Simulation summary

- Pd2ScY(331) surface (Fm-3m, cubic): PBE surface energy 1.16 J/m²
- Po4ScTe2Zr2(001) surface (C2/m, monoclinic): r2SCAN+rVV10 E_vac − E_F 5.22 eV